First-principles data

Calculations on CdPtSm in P6̄2m with r2SCAN meta-GGA yield an energy of formation of -1.0 eV/atom. With a search for surface states (r2SCAN), we obtain for MgBa₂AsP in C2/m a calculated semilocal surface band gap of 0.97 eV. With r2SCAN+rVV10, we obtain for Ga₃₁OsSb₈As₂₄ in Cm a largest atomic moment of 0.25 μB, a magnetisation of 0.00 T and a lead of parallel spins over the best other order of -15 meV per magnetic atom. With the study of a defect (r2SCAN, against HSE06's band edges), we obtain for an interstitial F atom in SnHgCu₂S₄ in I4̄2m a defect's formation energy in mid-gap, under the growth that favours it of 1.50 eV and an interstitial's formation energy in mid-gap, from its element of -1.85 eV. Calculations on double perovskite CaBa₂TeO₆ with r2SCAN+rVV10 yield a net moment of 0.0 μB/atom. With the study of doping limits (r2SCAN, against HSE06's band edges), we obtain for ZrHfO₄ in P1̄ a n-type doping limit below the conduction-band bottom of -0.26 eV and a p-type doping limit above the valence-band top of 0.99 eV. Calculations on HfMgO₃ in R3̄ with G0W0 from r2SCAN (with r2SCAN's spin-orbit coupling added) yield a calculated least direct gap by G0W0 with spin-orbit coupling of 7.59 eV and a calculated excess of the least direct gap over the band gap by G0W0 with spin-orbit coupling of 0.00 eV. With r2SCAN meta-GGA, we obtain for Zn5SeS4 in I-4 a density of 4.40 g/cm³, an energy above competing phases of 4 meV/atom and a cohesive energy of 3.12 eV/atom.